Computed values

Formula & Symmetry & System & Theory & Rhodium Bader net charge at a total defect charge of +2 [e] & Rhodium Bader net charge at a total defect charge of +1 [e] & Rhodium Bader net charge at a total defect charge of -1 [e] & Rhodium Bader net charge at a total defect charge of -2 [e] \\
\hline
InAl$_{3}$P$_{4}$ & #215 & Rh on the In site (Rh$_{\mathrm{In}}$), an ordered alloy & r²SCAN & 0.03 & 0.05 & 0.07 & -0.07 \\